Simulation summary

[transition-state theory on r²SCAN+rVV10] bare Mo(110) surface, reaction MoCl5 → MoCl4* + Cl* at a full inhibitor layer of acetone (bound by acetone → C3H5O* + ½ H2; 4.6 per nm²), surface cell area 1.54 nm², p = 10 Pa (remark: not checked against measurements; each molecule is taken to wait as the bound ion; from a constrained structure, not a true saddle; the adsorbed precursor is ionized, so this holds only at about one per cell; the inhibitors move aside, over an unknown barrier; the product can fall back, so it assumes a further step that takes 1 s; with estimated vibrations): log10 of the net turnover frequency in s⁻¹ at 250 °C, neglecting competing reactions = -1.8, log10 of the net turnover frequency in s⁻¹ at 400 °C, neglecting competing reactions = -1.9, log10 of the net turnover frequency in s⁻¹ at 550 °C, neglecting competing reactions = -3.7
[RPBE + a Boltzmann size-effect model] CrB-type HfAl (Cmcm), averaged over orientations, single crystal with fully diffuse surfaces (remark: not checked against measurements; its bulk resistivity comes from a calculation that missed its lab check): line resistivity at 295 K (5 nm CD, aspect ratio 1) = 71.2 μΩ·cm, line resistivity at 295 K (10 nm CD, aspect ratio 1) = 53.1 μΩ·cm, line resistivity at 295 K (20 nm CD, aspect ratio 1) = 44.3 μΩ·cm, line resistivity at 295 K (50 nm CD, aspect ratio 1) = 39.4 μΩ·cm
[r²SCAN] tantalum (Ta) (Im-3m), one-dimensional strain normal to (110), laterally clamped: volume strain εV in tension at ε = 1.2% = 1.2 %, volume strain εV in tension at ε = 3% = 3.0 %, volume strain εV in tension at ε = 6% = 6.0 %
[rev-vdW-DF2//r²SCAN+rVV10] bare Si(001)-(2×1) surface, biaxial strain +1.5%, reaction BH3(g) → BH2* + H* (dissociative adsorption) at the two atoms of one dimer (bare Si and bare Si), surface supercell of 2.44 nm² (remark: r2SCAN+rVV10 missed its lab check on barriers): activation barrier relative to the adsorbed state = 0.06 eV, ETS relative to separated reactants = -1.93 eV, reverse reaction barrier = 0.03 eV
[ωB97X-D3(BJ)] gas-phase protolysis CoCp2 + HI → CoCpI + CpH: transition-state entropy at 298 K and 1 bar (relative to the separated reactants, doublet path, step 1 of 2) = -145.3 J/(mol K), zero-point contribution to the transition-state enthalpy (relative to the separated reactants, doublet path, step 1 of 2) = 5.2 kJ/mol
[HSE06] ScAl7N8 (Cm), Co on Al's site, an ordered alloy, on the 2a site with 4 N neighbours at a mean 1.91 Å (remark: this method missed its lab check): highest stable charge q = 1 e, lowest charge state that is stable = -2 e
[HSE06-D3(BJ)//r²SCAN+rVV10] amorphous TiO2 with 4.1 OH/nm², MoO2Cl2 adsorbed on a full inhibitor layer of aniline (bound by aniline + OH* → C6H6N* + H2O; 2.7 per nm²), supercell area of 1.46 nm² (remark: not checked against measurements; one patch of a glass that a learned potential made): molecular ΔE_ads (negative for binding) = -1.57 eV
[ωB97X-D3(BJ)] gaseous FeH2(CO)⁺, quartet, rearranged, cation of: carbonyldihydridoiron: d_min(Fe–H) = 1.823 angstrom, Fe-C internuclear distance = 1.947 angstrom
[r²SCAN+rVV10//rev-vdW-DF2] adsorbed NH3 on N/Ti-terminated TiN(100) (remark: the same calculation in rev-vdW-DF2 missed its lab check on binding energies): free energy of adsorption with harmonic vibrational contributions at 200 °C and 10 Pa = 0.18 eV, free energy of adsorption with harmonic vibrational contributions at 300 °C and 10 Pa = 0.40 eV, free energy of adsorption with harmonic vibrational contributions at 400 °C and 10 Pa = 0.61 eV
[r²SCAN] amorphous InGaZnO4 of low density (5.24 g/cm³), O atom (bonded to 1 In, 2 Ga and 1 Zn; 3.07 Å from the defect) at interstitial H (charge -1; as a hydroxyl; nearest metals Zn at 2.5 Å, In at 2.7 Å, In at 2.9 Å, Zn at 3.0 Å and In at 3.4 Å) (remark: not checked against measurements; a learned potential made the glass; the structure isn't a minimum in HSE06; it may ionize in a larger cell; metals trap two of the electrons, and in HSE06 such forms are almost never as stable as charge +1; without the cell's charged background, about 0.2 eV higher per unit of positive charge; with the core hole its sign may differ): initial-state O 1s core-level binding energy shift relative to the O average in the defect-free film = 0.49 eV, initial-state contribution to the O 1s binding energy shift, referenced to the same atom with no defect present = -0.22 eV
[LDA] Gd,Sc-codoped polar orthorhombic (Pca2_1) Hf0.5Zr0.5O2 with Gd on 3.12% and Sc on 3.12% of the cation sites and compensating vacancies on 1.56% of the O sites, no applied stress, one SQS realization with cell contents Hf15Zr15GdScO63: mean static k value at fixed strain = 23.4, static dielectric tensor component ε11 at fixed strain, with 1 along the long axis a = 20.3, ε22^S (static) = 24.7, static dielectric constant along the polar c axis at fixed strain = 25.3
[CCSD(T)//ωB97X-D3(BJ)] gas-phase dissociative electron attachment e⁻ + InCl2(OMe) → InCl(OMe)⁻ + Cl (remark: not checked against measurements): reaction threshold energy from thermochemistry at 0 K = 0.70 eV
[r²SCAN + dilute-defect thermodynamics] lutetium monosilicide (LuSi) (Cmcm), off-stoichiometric, +0.2 at.% Si (remark: this method missed its lab check on diffusion in compounds): c-axis effective activation energy for diffusion mediated by Lu vacancies at 300 °C, E_f + Em = 2.95 eV, c-axis effective activation energy for diffusion mediated by Si vacancies at 300 °C, E_f + Em = 4.42 eV, effective activation energy for diffusion along c via the Lu antisite-vacancy pair at 300 °C (formation + migration) = 11.82 eV, Q2V,eff (∥ c, 300 °C), E_f,2V + Em,2V = 4.86 eV, effective diffusion activation energy, interstitial Lu, c direction, 300 °C, including formation and migration contributions = 9.41 eV, effective diffusion activation energy, interstitial Si, c direction, 300 °C, including formation and migration contributions = 3.03 eV
[ωB97M-V//ωB97X-D3(BJ)] gaseous MoBr(CO)3, name: bromotricarbonylmolybdenum: molybdenum 4d content of the orbital vacated by vertical electron removal = 48 %, oxygen 2p content of the orbital vacated by vertical electron removal = 19 %, carbon 2p content of the orbital vacated by vertical electron removal = 13 %, bromine 4p content of the orbital vacated by vertical electron removal = 12 %, molybdenum 5s content of the orbital vacated by vertical electron removal = 5 %, r_rms (ionized orbital, vertical ionization) = 2.0 angstrom
[r²SCAN] Bi at the fcc Cu Σ5 (310)[001] symmetric tilt GB, one segregated atom for every 0.81 nm² of boundary (remark: not checked against measurements): ΔE_seg,FS from substitutional bulk Cu, solute in as-cleaved position, negative if bound = -2.83 eV
[HSE06] hafnium-doped wurtzite Al0.67Sc0.33N (12.5% of the cation sites) with 4.17% compensating cation vacancies, stress-free, Al24Sc16Hf6N48 SQS supercell, one configuration, monodomain (remark: not checked against measurements): elastic constant C11 = 276 GPa, elastic constant C12 = 158 GPa, elastic constant C13 = 132 GPa, elastic constant C33 = 166 GPa, elastic constant C44 = 114 GPa
[r²SCAN+rVV10] SiO2(101) surface (α-cristobalite) bearing 4.9 OH/nm² as single silanols, reaction O-SiH2(NEt2)* → O-SiH2(NHEt)* + CH2=CH2 (alkene elimination; following O-H* + SiH2(NEt2)2 → O-SiH2(NEt2)* + HNEt2; the grafted Si is bonded to one O of the surface), surface supercell of 1.63 nm²: R(O-H) in the transition-state geometry, new bond = 1.22 angstrom, R(N-H) in the transition-state geometry, new bond = 1.02 angstrom, d(N–C) at the TS (bond cleaved) = 2.02 angstrom, d(C–H) at the TS (bond cleaved) = 1.38 angstrom, d(O–H) at the TS (bond cleaved) = 2.22 angstrom, lower-bound estimate of the transition structure's imaginary frequency = 967 cm^-1
[a mean-field microkinetic model on rev-vdW-DF2 (worse than guessing on published processes)] thermal ALD cycle RuH2(PF3)4/purge/NH3/purge/H2/purge for Ru growth on Ru(0001), doses: 10 Pa for 2 s then 100 Pa for 10 s then 100 Pa for 10 s, with 5 s purges (remark: this model missed its lab check; no growth of Ru; that may be false, as this functional puts deposition too far uphill; not yet steady): net growth per cycle of ruthenium at a deposition temperature of 200 °C = 0.14 atoms/nm²
[PBEsol ΔSCF on r²SCAN+rVV10 geometries] pristine (-111) facet of m-ZrO2, N atom (bonded to 2 C and Hf, and to Zr of the surface; one of 2 alike) of intact adsorbed HfCp(NMe2)3, adsorbate coverage of 0.75 per nm² (remark: not checked against measurements): N 1s binding energy shift vs. N bound to 2 C and Hf in HfCp(NMe2)3 vapor = -0.16 eV
[r²SCAN+rVV10] HCl adsorbed on zinc-blende ZnS(110), with one H2S for each top Zn, a third of them split into SH and H, molecular adsorption, coverage 0.82 nm⁻² (remark: the surface is metastable, as it has a lower form; at best metastable, as a reacted form is lower in r2SCAN+rVV10): surface deformation energy = 0.12 eV, adsorbate distortion energy = 0.12 eV, interaction energy of the deformed adsorbate and surface = -0.70 eV, nonlocal correlation contribution to the adsorption energy (dispersion) = -0.12 eV, ΔE_ZPE on adsorption = 0.03 eV, ω_max of the adsorbate (harmonic) = 1797 cm^-1
[PBEsol (partly with r²SCAN force constants) + T-matrix and Boltzmann transport] boron nitride (BN) (F-43m), ruthenium-on-boron substitution (Ru(B)), 1×10²⁰ cm⁻³ of defects in the +1 charge state, neglecting phonon-carrier scattering (remark: the same calculation in r2SCAN missed its lab check on dopants that give free carriers; the defect's scattering is probably a little low; from a small supercell, whose images affect the defect strongly): phonon thermal conductivity kph at room temperature for a Casimir length of 20 nm = 59.1 W/mK, phonon thermal conductivity kph at room temperature for a Casimir length of 100 nm = 149 W/mK, phonon thermal conductivity kph at room temperature for a Casimir length of 1000 nm = 260 W/mK
[RPBE on r²SCAN+rVV10 geometries] wurtzite Al0.67Sc0.33N (0001) film sandwiched between short-circuited SrO-terminated SrMoO3(001) electrodes, 8 cation planes thick, ordered alloy with zigzag chains of the rarer cation, cubic perovskite SrMoO3 strained to fit the film, abrupt single-domain model (remark: the same calculation in r2SCAN+rVV10 missed its lab check; an electrode reconstructed; sensitive to spin; carriers spilled into the film in r2SCAN+rVV10, so barriers and fields reflect a pinned band edge, not the interface; includes any change in the interface's bonding): n-type Schottky barrier for P away from the electrode relative to P toward it = 2.49 eV
[PBEsol] zinc-blende AlAs (F-43m), O migration by the interstitial mechanism, path: the lowest for long-range travel, charge -2 (remark: a rival form or path lies close; not checked against measurements): volume of migration, defined as +∂Em/∂p = -4.7 Å³, rate of change of the diffusion barrier with equibiaxial tensile strain in the (001) plane, lowest value over orientations = 10 meV/%, strain derivative of the migration barrier for biaxial strain in the (001) plane (tensile positive), maximum over orientations = 44 meV/%, minimum strain derivative of the migration barrier over orientations, uniaxial stress along [110] (tensile strain positive) = -57 meV/%, maximum strain derivative of the migration barrier over orientations, uniaxial stress along [110] (tensile strain positive) = 67 meV/%
[r²SCAN+rVV10] a single Ir adatom on bare β-Si3N4(0001) (remark: this method missed its lab check on barriers; the surface is metastable, as it has a lower form): minimum activation energy for surface diffusion by hopping = 2.687 eV